Simulation summary

amorphous SiO2 with 4.1 OH per nm², band of the umbrella of CH3 bonded to N (2 modes per cell) at the reacting site before the step (O)2Hf(NEtMe)2* + H2O → (O)2Hf(NEtMe)(OH)* + HNEtMe (earlier: Hf(NEtMe)4 binds at O-H and loses NEtMe as HNEtMe, then the grafted group loses NEtMe as HNEtMe to another O-H), 1.5 nm² cell by DFT (PBEsol) (remark: such values missed their lab check in r2SCAN+rVV10; one small patch, and a learned potential made the glass) => harmonic wavenumber (intensity-weighted mean) 1373 cm-1
AlH(Me-amd) adsorbed on Al/Cu-terminated θ-CuAl2(101), Me-amd: N,N'-dimethylacetamidinate by rev-vdW-DF2 (remark: this method missed its lab check) => formation energy (against Al(s), CH4(g), NH3(g) and H2(g)) 2.63 eV